Computed values

compound; symmetry; theory; remark; mixing enthalpy with respect to R3̄c Al₂O₃ and R3̄c Ga₂O₃ [meV/atom]
AlGa3O6; R3; PBEsol+D3(BJ); doubtful: it includes the strain energy of another functional's geometry; 4.973
rhombohedral Al₃GaO₆; R3; PBEsol+D3(BJ); doubtful: it includes the strain energy of another functional's geometry; 5.005